DFT results

Q: What does r2SCAN with HSE06 band edges give for a F substitutional on O in brannerite-type MgV2O6 (Wyck. 4i, x/a = 0.35, y/b = 0, z/c = 0.89)?
A: The FWHM at room temperature of the luminescence from hole capture by a centre of charge 0 is 0.52 eV.

Task: estimate the r²SCAN result for a (10-11) slab of LaScGa2Al2 [P-3m1] (a half-occupied layer of Sc termination above Ga).
Answer: E_vac − EF 3.57 eV

Task: estimate the r²SCAN result for TaVO5 [P2_1/c].
Answer: distance to the convex hull 0.0 meV atom⁻¹, crystal binding energy relative to isolated atoms 6.67 eV/atom, crystal density 4.53 g/cm^3 and formation energy with SOC -2.831 eV/atom

Q: What does r2SCAN with HSE06 band edges give for Na vacancy in NaBa4Sb3O12 [Im-3m] (in the growth that favours it most) (remark: further charges may be stable)?
A: The formation energy with the Fermi level at midgap is 0.97 eV.

Q: What does r²SCAN give for a (010) slab of TiNbSbO6 [P-1] (O termination above O and O)?
A: The scalar surface stress ½ Tr f (positive if tensile) is 0.0 N/m.

Task: estimate the r²SCAN result for a (001) slab of Tb2Ti2O5S2 [I4/mmm] (S termination above Tb) (remark: 4f levels left out).
Answer: scalar surface stress ½ Tr f (positive if tensile) 1.8 N/m

Q: What does r2SCAN+U give for CaVO3 [P-1]?
A: The volume is 10.8 Å³/atom.

Q: What does r²SCAN give for a (110) slab of Ca5Ga3 [I4/mcm] (2 Ca termination above Ca2Ga2 and, on the other side, Ga termination above Ca4Ga2)?
A: The averaged surface energy E_surf is 0.80 J m-2 and the tensile surface stress averaged over both faces and all in-plane directions is 0.0 N/m.